First-principles data

bare W(110), (tert-butylimido)tris(dimethylamido)tantalum adsorbed on a full inhibitor layer of aniline (bound by aniline → C6H6N* + ½ H2; 2.7 per nm²), less one molecule per cell,, 1.48 nm² cell, gas at 10 Pa
functional: transition-state theory on optB88-vdW//r2SCAN+rVV10
remark: not checked against measurements; its electronic state is in doubt; with estimated vibrations
log10 of the fractional coverage of physisorbed or chemisorbed intact molecules in equilibrium with the gas at 250 °C, not counting reactions: -4.2